- PbBeSc$_{3}$ (No. 221): r2SCAN meta-GGA density ρ 5.21 g/cm^3, decomposition energy (negative if stable) 234 meV/atom, cohesive energy (E$_{coh}$) 3.87 eV per atom, DOS at E$_{F}$ 0.88 per eV per atom
- MnUC$_{2}$ (No. 62): r2SCAN+rVV10 volume per atom 12 Å3/atom